Calculated properties

gas-phase dissociative ionization e⁻ + TiCl3(NHtBu) → TiCl3 + NHtBu⁺ (rearranged) + 2 e⁻
functional: PBE0-D3(BJ)//ωB97X-D3(BJ)
remark: not checked against measurements
thermochemical threshold energy at 0 K: 8.19 eV

alpha-germanium, substitutional C dopant (C_Ge), at the measured lattice, charge 0, atom: Ge with 1 C at 2.10 Å and 3 Ge at 2.50 Å, 2.1 Å from the defect
functional: r2SCAN ΔSCF
remark: such values missed their lab check; one k-point can split like atoms by about 0.3 eV
core-level Ge 2p binding-energy shift (relative to the perfect crystal): 0.34 eV
initial-state part of the Ge 2p shift (relative to the perfect crystal): 0.28 eV
final-state (screening) part of the Ge 2p shift (relative to the perfect crystal): 0.06 eV

gaseous Si(OMe), name: methoxosilicon
functional: PBE0-D3(BJ)//ωB97X-D3(BJ)
remark: not checked against measurements
vertical ionization energy: 6.86 eV
adiabatic ionization energy: 6.35 eV
vertical electron affinity: 0.41 eV
adiabatic electron affinity: 0.57 eV
anion vertical detachment energy: 0.71 eV

MoO(NH)Cl3* → MoOCl3* + NH* on the Mo/N-terminated β-Mo2N(001) surface
functional: r2SCAN+rVV10//rev-vdW-DF2
remark: the same calculation in rev-vdW-DF2 missed its lab check
activation barrier from the adsorbed reactant: 1.19 eV

Ga2O3 in non-crystalline form, one He atom, one amorphous cell, at its Ga4O4 ring bottleneck, nearest atom 1.59 Å from the center in the gas-free matrix, minimum penetrant–matrix distance He–O 2.06 Å
functional: rev-vdW-DF2 on r2SCAN+rVV10 geometries
remark: not checked against measurements; a learned potential made the glass
barrier to permeation (highest point of the easiest path through the glass, relative to the free gas): 1.39 eV
barrier to diffusion (highest point of the easiest path through the glass, relative to the lowest site): 1.26 eV

amorphous indium gallium zinc oxide with an atomic ratio of In:Ga:Zn = 2:1:2, O atom (bonded to 2 In and 1 Ga; 2.70 Å from the defect) at interstitial H (charge -1; as H on metal; nearest metals In at 1.8 Å, In at 2.0 Å, In at 3.0 Å, Ga at 3.0 Å and Zn at 3.2 Å)
functional: r²SCAN
remark: such values missed their lab check; a learned potential made the glass; usually not the lowest form at this charge
quadrupole coupling C_Q of ¹⁷O: 5.11 MHz
field-gradient asymmetry η: 0.27

initially bare monoclinic HfO2(-111), then modified (O replaced by 2 Br: 0.8 per nm²), recoil ejection of Br from the surface, 5.881 eV primary knock-on atom Br, 0.20 Å deeper than the outermost atom, 2 Br–Hf bonds to the slab, directed along the normal toward vacuum, 1.31 nm² cell, 0 K, one simulation
functional: r2SCAN molecular dynamics
remark: the fragment may still share charge with the slab where its flight was stopped
gain in potential energy (at 129.37 fs): 4.17 eV

a-Al2O3 with an OH site density of 7.2 sites/nm², reaction C4H7O2* + H* → C3H8 + CO2* at a full inhibitor layer of butanoic acid (bound by nPrCOOH + OH* → C4H7O2* + H2O; 4.5 per nm²), 1.11 nm² of surface per supercell
functional: rev-vdW-DF2//r2SCAN+rVV10
remark: r2SCAN+rVV10 missed its lab check on layers' densities and losses; a product that is written as adsorbed lies loose; one patch of a glass that a learned potential made; other bonds change too; the slab has a lower form
reaction energy (to the adsorbed products): 0.53 eV
reaction energy (to the separated products): 0.70 eV
desorption energy of the gaseous product: 0.17 eV

4H-carborundum, Ni-on-Si substitution (Ni_Si), 4H polytype, charge -2, spin 1, on the hexagonal site of Si, about C3v symmetry, nucleus: Si with 4 C at 1.82 to 1.91 Å, 3.1 Å from the atom with the most spin, mean of 3 alike
functional: PBEsol on HSE06 geometries
net spin on the atom (in its Voronoi cell): 0.003 electrons

BN* dissociation to B* + N* over the Si-terminated C54-TiSi2(111) slab
functional: rev-vdW-DF2
remark: this method missed its lab check; the surface itself rearranges; the barrier may be too low, as DFT didn't follow the whole path
activation barrier from the adsorbed reactant: 1.35 eV

gas-phase reaction BMe2(NMe2) → BHMe2 + MeN=CH2
functional: CCSD(T)//PBE0-D3(BJ)
remark: not checked against measurements
reaction enthalpy at 298 K: 226.4 kJ/mol

the reactant complex of the gas-phase protolysis WOF4 + HCOOH → WO(HCOO)F3 + HF, singlet
functional: ωB97X-D3(BJ)
entropy at 298 K and 1 bar relative to the separated reactants: -159.9 J/(mol K)
total Hirshfeld charge on the first reactant's atoms: -0.16 e

polar orthorhombic ZrO2 with Sn substituting for 18.8% of the cations, stress-free, one SQS (Zr26Sn6O64), homogeneous switching, polar layers become spacers and spacers become polar
functional: r²SCAN
remark: not checked against measurements
switching barrier: 14.4 meV per formula unit
energy of the reversed state relative to the start, with the dopants left in place: -6.4 meV per formula unit
spontaneous polarization (half the charge switched along c): 37.9 μC/cm²

the gas-phase ligand exchange TiF4 + AlCl3 → TiClF3 + AlCl2F
functional: collision-limit rate theory on PBE0-D3(BJ)//ωB97X-D3(BJ)
remark: not checked against measurements; no saddle was found, and the real rate may be far lower
log10 of an upper bound on the rate constant in cm³ molecule⁻¹ s⁻¹ (100 °C, high-pressure limit): -9.8
log10 of an upper bound on the rate constant in cm³ molecule⁻¹ s⁻¹ (200 °C, high-pressure limit): -9.6
log10 of an upper bound on the rate constant in cm³ molecule⁻¹ s⁻¹ (300 °C, high-pressure limit): -9.6
log10 of an upper bound on the rate constant in cm³ molecule⁻¹ s⁻¹ (400 °C, high-pressure limit): -9.5

the second transition state in the aqueous cleavage of the Si-Si bond of Si(SiH3)(OH)2-SiH3 (a cluster model of silicon) by water (helped by NH3), 3 further explicit waters, etchant at 1 mol/L, associative path; at this point: Si-Si breaks and H transfer
functional: B3LYP-D4/C-PCM
Si-Si distance (bond to the leaving group): 2.985 Å
magnitude of the imaginary frequency: 109 cm-1

the gas-phase dissociation GeMe3(OtBu) → GeMe2(OtBu) + CH3
functional: B2GP-PLYP-D3(BJ)//ωB97X-D3(BJ)
remark: not checked against measurements
bond dissociation energy at 0 K: 3.33 eV

reaction W((CH3)3CN)* → W* + (CH3)3CN* on Si-terminated tetragonal WSi2(112)
functional: harmonic transition-state theory on RPBE//rev-vdW-DF2
remark: no saddle was found on the path
log10 of the forward rate constant in s⁻¹ (200 °C): -9.4
log10 of the forward rate constant in s⁻¹ (300 °C): -5.6
log10 of the forward rate constant in s⁻¹ (400 °C): -2.8
log10 of the backward rate constant in s⁻¹ (300 °C, per site at unit coverages): 10.5

pristine copper (111) substrate, Cl atom (bonded to Mo, and to Cu of the surface; one of 2 alike) of intact adsorbed MoCl5, θ = 1.14 nm⁻²
functional: RPBE ΔSCF on r2SCAN+rVV10 geometries
remark: not checked against measurements; may include a change of magnetic state
core-level Cl 2p3/2 binding-energy shift (relative to Cl bonded to H in gaseous HCl, after adding the adsorbate-free surface's work function): -4.41 eV

low-density amorphous structure of InGaZnO4 at 5.24 grams per cubic centimetre, O atom (bonded to 2 In and 2 Zn at 2.03 to 2.16 Å), quenched structure 2, no defects
functional: LAK on r2SCAN geometries
remark: such values missed their lab check; a learned potential made the glass; the sign means little, as η is near 1
quadrupole coupling C_Q of ¹⁷O: -2.15 MHz

tetragonal PbTiO3 (P4mm), interstitial Ru
functional: HSE06
remark: a lower state may be missing; this method missed its lab check on levels
emission width at 300 K (hole capture at charge 0): 0.41 eV

NH on NH-precovered Rh(111) (precoverage 6.0 nm⁻²), slab area 1.01 × 10⁻¹⁴ cm² per cell
functional: optB88-vdW//rev-vdW-DF2
remark: the same calculation in rev-vdW-DF2 missed its lab check on clean surfaces
formation energy (against NH3(g) and H2(g)): 0.44 eV
change in adsorption energy from the clean surface (positive if weaker): 0.68 eV

clean (100) surface of silicon with p(2×2) ordering of buckled dimers, B atom (in BF2; bonded to 2 F, and to Si of the surface) of reacted BF3 (split into BF2 (on Si) and F (on Si)), θ = 0.85 nm⁻²
functional: r2SCAN on r2SCAN+rVV10 geometries
remark: other products may be lower; less sure, as electrons probably drifted into a level that the hole pulls down
Bader charge of B (with the core hole, counting its charge): 0.93 e
adsorbate's gain of Bader electrons with the core hole (which overstates the charge transfer): 0.72

tetragonal (P42/nmc) Hf0.5Zr0.5O2 with La on 6.25% of the cation sites and compensating vacancies on 1.56% of the O sites, stress-free, one quasi-random Hf15Zr15La2O63 cell
functional: r2SCAN+rVV10
remark: the tetragonal cell is distorted, and is tetragonal only on average; the atoms moved further after the cell was relaxed, which leaves some stress
density: 8.130 g/cm³
effective polar phonon frequency: 198 cm-1

hydroxylated α-cristobalite SiO2(101) (single silanols, 4.9 OH/nm²), N atom (in C6H18HfMgN3O; bonded to 2 C and Hf; one of 2 alike) of the adsorbed product of the step Mg-O-H* + Hf(NMe2)4 → Mg-O-Hf(NMe2)3* + HNMe2 (earlier: MgCp2 binds at O-H and loses Cp as CpH, then H2O replaces the grafted group's Cp with OH, releasing CpH), θ = 0.61 nm⁻²
functional: PBEsol ΔSCF on r2SCAN+rVV10 geometries
remark: not checked against measurements; the product may have lower forms
core-level N 1s binding-energy shift (relative to N bonded to 2 C and Hf in gaseous Hf(NMe2)4): 0.53 eV

reaction 2 Co(tmeda)Cl2(g) + SiHCl3(g) + 3 H2(g) → Co2Si(s) + 2 tmeda(g) + 7 HCl(g), tmeda: tetramethylethylenediamine
functional: optB88-vdW//rev-vdW-DF2
remark: this method missed its lab check, putting depositions too far uphill
electronic reaction energy: 2.97 eV
reaction free energy with each gas at 1 bar (200 °C): 0.76 eV
reaction free energy with each gas at 1 bar (300 °C): 0.34 eV
reaction free energy with each gas at 1 bar (400 °C): -0.07 eV

AbA-BcB-CaC-AbA stacked 4-layer WS2, stacking read from the bottom up, capitals denote anions, electrostatically doped in a symmetric double-gate geometry, carrier temperature 300 K, ions clamped
functional: r2SCAN+rVV10
remark: not checked against measurements
share of the carriers on layer 3 from the bottom with 1×10¹³ electrons per cm²: 0.21
share of the carriers on layer 4 from the bottom with 1×10¹³ electrons per cm²: 0.10
share of the carriers on layer 1 from the bottom with 3×10¹³ electrons per cm²: 0.39
share of the carriers on layer 2 from the bottom with 3×10¹³ electrons per cm²: 0.20
share of the carriers on layer 3 from the bottom with 3×10¹³ electrons per cm²: 0.17
share of the carriers on layer 4 from the bottom with 3×10¹³ electrons per cm²: 0.25

polar orthorhombic (Pca21) ZrO2 with La on 6.25% of the cation sites, Si on 3.12% of the cation sites and compensating vacancies on 1.56% of the O sites, stress-free, one quasi-random Zr29La2SiO63 cell
functional: LDA
remark: not checked against measurements; the polar phase is strongly distorted; the cell is held, and may deform if free
mean optical permittivity: 5.37

Ca and Zr co-doped wurtzite GaN (16.7% and 16.7% of cation sites, respectively), zero external stress, random alloy modelled by one Ga32Ca8Zr8N48 SQS
functional: LDA
remark: the same calculation in r2SCAN+rVV10 missed its lab check
optical permittivity perpendicular to c: 6.43
optical permittivity along c: 6.55

reaction Co(PF3)* → Co* + PF3* on Co/Si-terminated CoSi(100) precovered with 15.4 Si per nm², slab area 1.17 × 10⁻¹⁴ cm² per cell
functional: rev-vdW-DF2
remark: this method missed its lab check on clean surfaces' barriers; the barrier may be too high, as the path starts above the reactants' lowest state; the surface itself rearranges
energy of the transition state less that on the clean surface, both relative to the gas: -0.78 eV

pseudomorphic Si0.75Ge0.25(001)-2×1 on the Si lattice (−1.0% strain), with co-adsorbed H on sites surrounding the reaction site, reaction Cl* + H* → HCl(g) (recombinative desorption) at neighbouring atoms of two dimers in one row (Ge-Cl and Ge-H), slab model with a 2.36 nm² lateral cell
functional: r2SCAN+rVV10
remark: not checked against measurements; one random arrangement of the alloy
reaction energy (to the separated products): 2.42 eV

layered-hexagonal GaN with zero layer buckling imposed, fully relaxed cell
functional: HSE06 on r2SCAN+rVV10 geometries
remark: this method missed its lab check
calculated band gap: 2.75 eV

otherwise clean Si(001)-2×1 with one Sn atom in the nearest like top site not bonded to the site, reaction H* + H* → H2(g) (recombinative desorption) at the two atoms of one dimer (Si-H and Si-H), slab model with a 2.36 nm² lateral cell
functional: HSE06-D3(BJ)//r2SCAN+rVV10
remark: not checked against measurements
reaction energy (to the separated products): 1.98 eV
reaction energy (to the adsorbed products, before desorption): 1.88 eV
desorption energy of the gaseous product: 0.10 eV